| compound | case | functional | remark | O-Si separation at the saddle point (bond formed in the reaction) [Å] | H-O separation at the saddle point (bond formed in the reaction) [Å] | r(H-O) at the TS, bond broken [Å] | lower bound on the barrier's imaginary frequency along the reaction coordinate at the transition state [cm^-1] |
|---|---|---|---|---|---|---|---|
| amorphous SiO2 with 1.4 free OH per nm² | ligand transfer O* + Hhfac → O-H* + hfac*, which hands hfac to a top Si atom (originally bonded to 4 O), 1.45 nm² cell | r2SCAN+rVV10 | one patch of a glass that a learned potential made; the site is in a strained three-membered ring; the surface is metastable, as it has a lower form | 2.01 | 1.12 | 1.30 | 113 |